{"compound": "Si–Si bond cleavage in the SiGe cluster model Si(GeH3)2(OH)-SiH3 by F⁻ in aqueous solution", "system": "microsolvated by 3 extra waters, 1 mol/L etchant, associative route", "method": "PBE0-D3(BJ)/SMD//B3LYP-D4", "remark": "this method missed its lab check; the change with temperature is unreliable", "lg(k/s⁻¹) per bond from Eyring theory at 80 °C and c(etchant) = 1 mol/L": 0.0}
{"compound": "adsorbed CH3CHCH2 on Mo(111)", "method": "rev-vdW-DF2", "remark": "this method missed its lab check on binding energies", "ΔG_ads (harmonic approximation, 200 °C, 10 Pa) [eV]": -0.26, "ΔG_ads (harmonic approximation, 300 °C, 10 Pa) [eV]": 0.01, "ΔG_ads (harmonic approximation, 400 °C, 10 Pa) [eV]": 0.27}
{"compound": "gas-phase dissociative electron attachment e⁻ + GaMe2(NHMe) → GaMe(NHMe) + CH3⁻", "method": "ωB97M-V//ωB97X-D3(BJ)", "remark": "not checked against measurements", "0 K thermochemical limit for the reaction [eV]": 3.23}
{"compound": "a-Si3N4 with 4.3 NH2/nm² and 4.3 NH/nm²", "system": "reaction [C8H17O3P]H* + RuO4 → [C8H17O3P]ORuO2(OH)* at a full inhibitor layer of octylphosphonic acid (bound by OctPO3H2 + NH2* → PC8H18O3* + NH3; 4.3 per nm²), less one molecule per cell,, 1.16 nm² supercell", "method": "HSE06-D3(BJ)//r2SCAN+rVV10", "remark": "not checked against measurements; an unconfirmed saddle; its edge-sharing tetrahedra may be unusually reactive; its electronic state is in doubt; one patch of a glass that a learned potential made; the reference layer relaxed to a lower form; the slab has a lower form", "ΔE_TS (vs. separated reactants) [eV]": 0.63, "transition-state energy relative to the adsorbed state [eV]": 1.00}
{"compound": "amorphous Al2O3 surface with an OH density of 7.2 nm⁻²", "system": "MoCl5 adsorbed on a full inhibitor layer of methanesulfonic acid (bound by MeSO3H + OH* → CH3SO3* + H2O; 3.6 per nm²), 1.11 nm² supercell", "method": "transition-state theory on rev-vdW-DF2//r2SCAN+rVV10", "remark": "not checked against measurements; one patch of a glass that a learned potential made; the slab has a lower form; with estimated vibrations", "log10(k_des/s⁻¹) for molecular desorption at 250 °C": 12.1}
{"compound": "Ru(0001) with a terrace O density of 1.0 per nm²", "system": "etch step *Ru + *O → RuO(g) (the Ru is an adatom, and takes O from the terrace), 1.01 nm² surface cell", "method": "RPBE//r2SCAN+rVV10", "remark": "not checked against measurements; its electronic state is in doubt", "ΔE_r for forming the adsorbed products, before they desorb [eV]": 0.20, "E(adsorbed product, lowest form found) − E(reactant state) [eV]": -0.34}
{"compound": "Y+Ta co-substituted ZrO2 with the tetragonal P42/nmc structure (cation-site fractions: 6.25% Y, 6.25% Ta)", "system": "0 GPa, Zr28Y2Ta2O64 quasirandom supercell, single configuration", "method": "DFT (LDA)", "remark": "the same calculation in r2SCAN+rVV10 missed its lab check", "relative energy with respect to the ferroelectric Pca2_1 phase [meV per formula unit]": 2.9}
{"compound": "CaCu4In", "space_group": "F-43m", "system": "(111)-oriented single crystal, current in the (111) plane at 90° to [10-1], completely diffuse boundary scattering at the surfaces", "method": "r2SCAN + a Boltzmann size-effect model", "remark": "not checked against measurements; its bulk resistivity comes from a calculation that missed its lab check", "thin-film resistivity at 295 K and 5 nm thickness [uOhm cm]": 27.2, "thin-film resistivity at 295 K and 10 nm thickness [uOhm cm]": 20.6, "thin-film resistivity at 295 K and 20 nm thickness [uOhm cm]": 17.3}